DFT results

[r2SCAN] half-Heusler TiPtGe, -0.8% biaxial strain in the (001) plane: calculated density = 10.01 g/cm3, mean nearest-neighbour distance = 2.571 Å, d_min(Pt–first shell) = 2.571 Å, longest Pt bond length in the first coordination shell = 2.571 Å, ε_⊥ (normal to the (001) plane) = 0.989 %
[DD-PBE0] calcite-type strontium carbonate (space group R-3c, no. 167): calculated bandgap = 8.6 eV
[HSE06] SrRuIrAs2 (space group I-4m2, no. 119): enthalpy of formation = -0.8 eV/atom
[HSE06] BaSn2 (space group Pnma, no. 62): calculated bandgap = 0.4 eV
[PBEsol] TiMo (space group Imma, no. 74): wavenumber of the lowest-lying optical phonon at the Brillouin zone centre (negative if imaginary) = 166.5 cm-1, λ_e-ph = 0.725, average distance an electron travels between collisions at 300 K = 3.020 nm
[LDA] ordered Cs0.25K0.75H (space group I4/mmm, no. 139): average electron effective mass = 0.48 m_e
[r2SCAN] ZrAuZn2 (space group F-43m, no. 216): enthalpy of formation = -0.4 eV/atom
[MACE-MPA-0 (machine-learned potential)] PtPdNi4 (space group F-43m): average volume per atom = 13 Å³/atom
[OFR2] TiCu2Al3 (space group P4/mmm, no. 123): electronic DOS in a window of about ±0.2 eV centered on the Fermi energy = 0.373 states/eV per atom
[PBEsol] Al7P5As2 (space group R3m, no. 160): enthalpy of formation = -0.5 eV/atom
[r2SCAN] NaAg4Br5 (space group I4/mmm): wavenumber of the lowest-lying optical phonon at the Brillouin zone centre (negative if imaginary) = 21.44 cm-1, direction-averaged optical dielectric constant = 4.652, mean long-wavelength refractive index = 2.157, Δn (n_e − n_o) = -0.025
[PBEsol] K2NaAuO (space group P4/mmm, no. 123): average volume per atom = 25 Å³/atom
[DD-r²SCANH] ordered Sc0.5Ga0.5N (space group P3m1, no. 156): calculated bandgap = 3.6 eV
[SevenNet-l3i5 (machine-learned potential)] YCuGa5 (space group P4/mmm): isotropic shear modulus μ (Hill approximation) = 21.36 GPa, Young's modulus (Voigt–Reuss–Hill average) = 58.54 GPa, elastic constant C11 = 101.2 GPa, elastic constant C12 = 53.54 GPa, elastic constant C13 = 64.83 GPa, elastic constant C33 = 112.2 GPa
[HSE06] Al5Si (space group Cmmm) (remark: doubtful: it includes the strain energy of another functional's geometry): enthalpy of formation = 0.1 eV/atom
[PBEsol] CsCl3 (space group R-3m): wavenumber of the lowest-lying optical phonon at the Brillouin zone centre (negative if imaginary) = 40.02 cm-1, direction-averaged optical dielectric constant = 2.417, mean long-wavelength refractive index = 1.555, Δn (n_e − n_o) = 0.451